r²SCAN+rVV10 run on 2H-tungsten(IV) telluride finished: average volume per atom = 25.7 Å³/atom